crystal; space group; method; E_form [eV atom⁻¹]; observed
Pd2SeS; I4/mmm; r2SCAN+rVV10; -0.29; -
Ge2WSe7; P2; DFT (r2SCAN); -0.35; -
CaAg4MgO4; No. 4; DFT (r2SCAN); -1.29; -
beta-zirconium monosilicide; No. 63; DFT (r2SCAN); -0.98; ZrSi (FeB type, Pnma): formation enthalpy = -37 kcal/mol (298 K)
Sc2Si2N4Se; No. 166; r2SCAN+rVV10; -1.34; -
HoCdMnScO6; No. 6; r2SCAN+U; -2.83; -
Ni2MoS5; No. 10; r2SCAN+rVV10; -0.60; -
CuZnV2O6; No. 1; r2SCAN+U; -1.98; -
Sc6V6C2NH; Ima2; DFT (r2SCAN); -0.20; -
Li6Mn2O5F3; C2/m; r2SCAN+U; -2.54; -
Sr3MgIrO6; R-3c; DFT (r2SCAN); -2.50; -
Cu3MnRh4O9; No. 187; r2SCAN+U; -1.03; -
Sb2SiSe5; No. 14; HSE06+D3; -0.33; -
lithium thulium oxide (LiTmO2); No. 141; DFT (r2SCAN); -3.26; -
YPtSn; No. 62; DFT (r2SCAN); -1.17; -
ZnRu2O4; No. 92; DFT (r2SCAN); -1.13; -
Nb2Ni3P4; No. 11; r2SCAN+rVV10; -0.77; -
iron(II) molybdate (FeMoO4); No. 109; hybrid DFT (HSE06); -1.79; FeMoO4 (phase not stated): formation enthalpy = -257.1 kcal/mol
Al2ZrS5; No. 15; r2SCAN+rVV10; -1.39; -
Ca2MoCu; No. 63; DFT (r2SCAN); 0.02; -
Li14Rh3Be2H11; No. 107; DFT (r2SCAN); -0.41; -
Mn2NbSi; Fm-3m; r2SCAN+rVV10; -0.27; -
Mn3PdF8; No. 65; r2SCAN+U; -2.57; -
ScSnSbS5; No. 11; r2SCAN+rVV10; -0.93; -